Calculated properties

compound, space group, system, method, remark, result
Si5C, "I-4m2, tetragonal", pressure: 5 GPa, mBEEF, -, density of states within about 0.2 eV of the Fermi level 0.035 states/eV per atom
GaPdRhCa2, "Imm2, orthorhombic", -, r2SCAN, -, density of states within about 0.2 eV of the Fermi level 0.414 states/eV per atom
NiNb2, "I4/mcm, tetragonal", "(100)-plane biaxial strain: +2.4%, cell clamped out of plane", LDA, -, density of states within about 0.2 eV of the Fermi level 1.257 states/eV per atom
AuTa, "P4/nmm, tetragonal", -, LAK, -, density of states within about 0.2 eV of the Fermi level 1.021 states/eV per atom; mean Fermi velocity 3.210 10⁵ m/s
SrNbO3, I4/mcm, -, rSCAN, -, density of states within about 0.2 eV of the Fermi level 0.265 states/eV per atom
SrCaLa4In2N2, I4/mmm, +3.6% uniaxial strain along [110], optB86b-vdW, -, "density of states within about 0.2 eV of the Fermi level 0.511 states/eV per atom; energy relative to the unstrained cell 10.50 meV/atom; uniaxial stress, positive in tension 3.521 GPa"
Sc3Ni2Zn, P4/mmm, -1.2% biaxial strain in the (100) plane, r2SCAN, -, "density of states within about 0.2 eV of the Fermi level 0.586 states/eV per atom; energy relative to the unstrained cell 2.614 meV/atom; mean in-plane stress, positive in tension -2.051 GPa"
CuCd2Ti6, "Fmmm, orthorhombic", -, r2SCAN+SOC, -, density of states within about 0.2 eV of the Fermi level 0.733 states/eV per atom
SnHgCu2STe2Se, "Cm, monoclinic", -, MS-PBEl, -, density of states within about 0.2 eV of the Fermi level 0.094 states/eV per atom
AuZrGe2, "P4/mmm, tetragonal", -, r2SCAN, "doubtful: the k-mesh, or the interpolation on it, may be too coarse", density of states within about 0.2 eV of the Fermi level 0.395 states/eV per atom
Cu2Ir3La, "P6/mmm, hexagonal", -, HSE06, -, density of states within about 0.2 eV of the Fermi level 0.533 states/eV per atom
AlTa2C, "R-3m, rhombohedral", -, r2SCAN, -, "density of states within about 0.2 eV of the Fermi level 0.656 states/eV per atom; mean Fermi velocity 4.210 10⁵ m/s; Drude plasma energy (mean over directions) 5.274 eV; Drude plasma energy (in the basal plane) 5.378 eV; Drude plasma energy (along c) 5.058 eV; resistivity times mean free path, ρλ (mean over directions) 9.144 10⁻¹⁶ Ω m²"